First-principles data

CuZrF₆ (copper zirconium fluoride) (space group No. 12), (0 0 1) face, t_film = 12.4 Å
functional: mBEEF
ionization energy: 8.4 eV

HgP₂ (mercury phosphide) (space group No. 33), (1 0 0) face, t_film = 9.8 Å
functional: GAM
ionization energy: 4.7 eV